Crystal & Theory & Remark & ion-clamped dielectric constant & Static relative permittivity \\
\hline
amorphous Se-Ge-Si (26 at.% Ge and 5 at.% Si, balance Se) & r2SCAN+rVV10 & a learned potential made the glass & 5.97 & 8.12 \\